{"compound": "(100) surface of α-PbO2-type (Pbcn) GeO2", "system": "μ_H2O − E_H2O(gas) = -1.0 eV at 0 K, lowest-energy termination among those considered", "method": "r2SCAN+rVV10", "remark": "this method missed its lab check", "γ [J/m²]": 1.20}